First-principles data

We ran ωB97X-D3(BJ) on gaseous TeMe(OSiMe3)⁻ (doublet, anion of: methyl(trimethylsiloxo)tellurium) and found that its Hirshfeld charge on the Te atom is -0.17 e, its Hirshfeld charge on the methyl ligand is -0.13 e, its Hirshfeld charge on the trimethylsiloxo ligand is -0.70 e, its Hirshfeld spin population on the Te atom is 0.73, its Hirshfeld spin population on the methyl ligand is 0.04 and its Hirshfeld spin population on the trimethylsiloxo ligand is 0.23.
When gaseous Te(NH2)(NEt2)⁺ (doublet, cation of: amido(diethylamido)tellurium) is calculated with ωB97X-D3(BJ) (remark: the ion is at best metastable), the Hirshfeld charge on the Te atom is 0.56 e, the Hirshfeld charge on the amido ligand is 0.05 e, the Hirshfeld charge on the diethylamido ligand is 0.39 e, the Hirshfeld spin population on the Te atom is 0.40, the Hirshfeld spin population on the amido ligand is 0.02 and the Hirshfeld spin population on the diethylamido ligand is 0.58.